Computed values

Pd(111) on Al2O3(0001) (corundum structure) / r²SCAN+rVV10 (remark: this method failed a lab check: a work of adhesion's change between two substrates) / work of separation 1.31 J/m² / work of adhesion (at most twice the metal's surface energy) 1.31 J/m² / contact angle 108 degrees [expt.: Pd on Al2O3 (α): work of adhesion 1 J/m² ((0001) face, liquid metal, in He, sessile drop contact angle)]
interface between Na(110) and SrF2(111) / r²SCAN+rVV10 (remark: this method failed a lab check: a work of adhesion's change between two substrates) / work of separation 0.270 J/m² / work of adhesion (at most twice the metal's surface energy) 0.271 J/m² / contact angle 88.2 degrees
NbTe2(20-1)/CuMnAs(001) interface / r²SCAN+rVV10 / work of separation 1.56 J/m² / shortest distance across 2.61 Å / contact potential 0.444 eV
MgMoN2(0001)/SrCaSi(100) interface / r²SCAN+rVV10 / work of separation 2.09 J/m² / shortest distance across 2.30 Å / interface dipole 1.24 eV
V3B4(001)/Au(111) interface / r²SCAN+rVV10 / work of separation 3.46 J/m² / shortest distance across 2.58 Å / contact potential -1.14 eV
Pd2Si(11-21)/ZnTe(110) interface / r²SCAN+rVV10 (remark: this method failed a lab check: work of separation) / work of separation 0.872 J/m²
NbGa3(112)/Cu(110) interface, coincidence cell 2 / r²SCAN+rVV10 / work of separation 3.00 J/m² / shortest distance across 2.36 Å / contact potential -0.218 eV
LiNbO2(0001)/SrS(100) interface / r²SCAN+rVV10 / work of separation 0.881 J/m² / shortest distance across 2.27 Å / interface dipole -1.03 eV